Simulation summary

1. amorphous HfO<sub>2</sub> surface with an OH density of 6.7 nm⁻², reaction Ru(dmbd)(CO)3 → Ru(dmbd)(CO)2* + CO (Ru(dmbd)(CO)3 = tricarbonyl(2,3-dimethylbutadiene)ruthenium), 1.19 nm² cell: rev-vdW-DF2//r²SCAN+rVV10 (remark: not checked against measurements; one patch of a glass that a learned potential made) overall energy change from isolated reactants to isolated products (with annealing of the surface) 0.56 eV
2. amorphous SiO<sub>2</sub> surface with an OH density of 4.1 nm⁻², reaction O-[C3H9Si]* + NiCp2 → O-Ni(C5H5)* + [C3H9Si]C5H5 (NiCp2 = bis(cyclopentadienyl)nickel) at a full inhibitor layer of (dimethylamino)trimethylsilane (bound by SiMe3(NMe2) + H* → SiC3H9* + C2H7N; 2.8 per nm²), less one molecule per cell,, 1.45 nm² cell: HSE06-D3(BJ)//r²SCAN+rVV10 (remark: not checked against measurements; one patch of a glass that a learned potential made; the slab has a lower form) ΔE<sub>rxn</sub> (separated reactants → adsorbed products) 1.67 eV
3. pristine TiN(100), reaction Mn(iPr-amd)2 → Mn(iPr-amd)* + iPr-amd* (Mn(iPr-amd)2 = bis(N,N'-diisopropylacetamidinato)manganese), 1.78 nm² cell, gas at 10 Pa: transition-state theory on optB88-vdW//r²SCAN+rVV10 (remark: r2SCAN+rVV10 missed its lab check on sticking probabilities; from a constrained structure, not a true saddle; with estimated vibrations) Arrhenius activation energy of the reaction from the adsorbed state at 250 °C 0.94 eV, log10 of the first-order rate constant for reaction of the adsorbed species, in s⁻¹, at 250 °C 5.8, log10 of the backward rate constant (s⁻¹) at 250 °C 0.3, log10 of the site-normalised forward rate (s⁻¹) at 250 °C, reverse step neglected 4.1
4. bare W(110) surface, reaction AlCl3 → AlCl2* + Cl* at a full inhibitor layer of aniline (bound by aniline → C6H6N* + ½ H2; 2.7 per nm²), 1.48 nm² cell: r²SCAN+rVV10 (remark: not checked against measurements; the inhibitors move aside, over an unknown barrier) E<sub>TS</sub> − E(separated reactants) -0.95 eV, barrier height measured from the adsorbed state 0.92 eV, ΔE<sub>rxn</sub> (separated reactants → adsorbed products) -1.29 eV